Calculations on LaC₂ (space group Fmmm, No. 69) with DFT-PBEsol yield a density of states within about 0.4 eV of the Fermi level of 0.338 states/eV per atom and a highest zone-centre vibration of the computed cell of 1653 cm⁻¹.

Calculations on CdZnMg₃ (space group Imm2, No. 44) (under an applied pressure of 1 GPa) with PET-OMat-S (machine-learned potential) yield a lowest optical phonon at the zone centre (negative if imaginary) of 24.33 cm⁻¹.

With HSE03, we obtain for GaAl₃La₆Ge₂ (space group C2, No. 5) a volume of 28.4 Å³/atom.

Calculations on Sc₂ZnLi₂Se₄S (space group Cm, No. 8) with DFT-HSE06 yield a calculated band gap of 3.40 eV.

With vdW-DF3-opt2, we obtain for NaGeSb (space group P63mc) (+2% biaxial strain in the (0001) plane) a volume of 28.3 Å³/atom.

Calculations on ZnGeO₃ (space group Amm2, No. 38) (uniaxial [010] strain of +0.8%) with r2SCANh yield a calculated band gap of 3.00 eV.

With DFT (LDA), we obtain for 1T-VSe₂ (strained +3% in shear between [11̄00] and [112̄0]) (remark: doubtful) an energy relative to the unstrained cell of 3.336 meV/atom and a shear stress of 1.917 GPa.

Calculations on B2 RhAl (space group Pm-3m) (-1% uniaxial strain along [110]) with DFT-HSE06 (remark: without LO-TO splitting) yield a top optical phonon of 297 cm-1.